Q: What does PW6B95-D3(BJ)//ωB97X-D3(BJ) give for the gas-phase abstraction TiCpCl3 + CH3 → TiCpCl2 + CH3Cl (remark: the same calculation in ωB97M-V missed its lab check on activation energies)?
A: The enthalpic barrier at 298 K from infinitely separated reactants along the doublet reaction path is 27.7 kJ/mol.

Q: What does PBEsol on r²SCAN geometries give for the intrinsic stacking fault (ISF) on (111) in Ga1 P1 [F-43m, cubic] (3% compressive strain normal to the plane, including the work done against the constant normal stress) (remark: not checked against measurements)?
A: The fault energy per unit area is 59.6 mJ/m².

Q: What does r²SCAN with semicore states give for a Ga atom (bonded to 5 O at 1.88 to 2.17 Å) in amorphous ternary oxide containing gallium and zinc in a mole ratio of 2 to 1 (quenched sample no. 1, free of defects) (remark: such values missed their lab check; a learned potential made the glass)?
A: The ⁷¹Ga quadrupolar coupling constant C_Q is -12.1 MHz.

Q: What does RPA+rSE@PBEsol//r²SCAN+rVV10 give for HCl adsorbed on α-cristobalite SiO2(101) with 4.9 Si-CH3 per nm² (coverage 0.61 per nm², intact) (remark: not checked against measurements)?
A: The ΔE_ads (negative means binding) is -0.29 eV.

Q: What does HSE06 on r²SCAN geometries give for P42/mnm SnO2 with [Si_Sn] = 1.1×10²¹ cm⁻³ (4.17% of Sn sites) (neutral dopants on a regular lattice, r2SCAN cell of the dopant-free crystal, SOC off) (remark: not checked against measurements)?
A: The ratio of doped to pristine conduction band velocity where EF would lie with one electron per dopant, corrected for the array's zone folding is 0.99, the unfolded conduction-band spectral weight at the Fermi level expected for one electron per dopant is 99 %, the contribution of silicon orbitals to the conduction band at the hypothetical Fermi surface for one electron per dopant is 0.9 % and the projected weight of the undoped conduction band on the atom to be replaced, at the level one electron per dopant would reach is 2.3 %.

Task: estimate the optB88-vdW//r²SCAN+rVV10 result for the reaction C3H9Si* + H2O → C3H10Si + OH* at a full inhibitor layer of (dimethylamino)trimethylsilane (bound by SiMe3(NMe2) → SiC3H9* + C2H6N*; 1.3 per nm²) on bare (001) face of TiSi2 in the C54 structure (Strukturbericht notation) (1.57 nm² of surface per supercell) (remark: r2SCAN+rVV10 missed its lab check on layers' densities and losses; the slab has a lower form).
Answer: ΔE‡ (from the adsorbed state) 0.53 eV, energy of the transition state with respect to the separated reactants -0.10 eV, final-state energy with products adsorbed, relative to reactants at infinite separation -1.42 eV, reaction energy between isolated reactants and isolated products -0.67 eV and gaseous product desorption energy 0.75 eV

Task: estimate the PBEsol ΔSCF on r²SCAN+rVV10 geometries result for a Cl atom (bonded to 3 Ru of the surface) of reacted SiHCl3 (split into Cl2Si (on O and Ru), H (on Ru) and Cl (on Ru)) on (2×2)-O_hcp/Ru(0001) at θ_O = 0.25 (adsorbed at an areal density of 0.99/nm²) (remark: not checked against measurements; other products may be lower).
Answer: BE(Cl 2p3/2) + Φ(adsorbate-free surface) − BE(Cl 2p3/2, Cl bonded to Si in SiHCl3 gas) -2.49 eV

Q: What does rev-vdW-DF2 give for the surface reaction CH3CH2CH(a) → CH3CH2C(a) + H(a) on the Si termination of hexagonal MoSi2(10-11)?
A: The dTS(C-H), breaking bond is 1.59 Å, the TS imaginary mode frequency with a frozen slab (absolute value) is 995 1/cm, the q_ads(TS), net Bader charge is -1.43 e and the change in forward activation energy on including zero-point energy is -0.16 eV.

Q: What does a collision-limit estimate on ωB97M(2)//PBE0-D3(BJ) give for the gas-phase reaction GeMe3(OiPr) → GeMe2(OiPr) + Me (remark: not checked against measurements)?
A: The log10 of an upper bound on the high-pressure rate constant in s⁻¹ at 200 °C is -18.9, the log10 of an upper bound on the high-pressure rate constant in s⁻¹ at 300 °C is -12.3 and the log10 of an upper bound on the high-pressure rate constant in s⁻¹ at 400 °C is -7.8.

Task: estimate the RPBE on rescaled r²SCAN geometries result for O trapped at a vacancy of Si in RuSi [Pm-3m] (O next to 1 Si, including the vacancy's formation, O taken from H2O with release of H2, removed Si referred to the pure element) (remark: not checked against measurements).
Answer: solution energy without ZPE correction 3.81 eV and E_sol incl. r2SCAN ZPE 3.61 eV

Q: What does r²SCAN on HSE06 geometries give for a Si atom occupying a Hf lattice site next to an interstitial N atom in baddeleyite-type HfO2 (charge 0, spin 1/2, about C1 symmetry, nucleus: Hf with 7 O at 2.00 to 2.19 Å, 3.07 Å from the atom with the most spin) (remark: this charge is never the stable one; the isotropic part lacks core polarization)?
A: The isotropic hyperfine coupling constant of ¹⁷⁷Hf is 19.5 MHz and the ¹⁷⁷Hf anisotropic hyperfine parameter b (A∥ = a + 2b) is 2.44 MHz.

Task: estimate the PBE0-D3(BJ)//ωB97X-D3(BJ) result for gaseous Co(CO)2(NO)(NH3) (name: amminedicarbonyl(nitrosyl)cobalt) (remark: not checked against measurements).
Answer: vertical ionization energy 7.34 eV and AIE 6.87 eV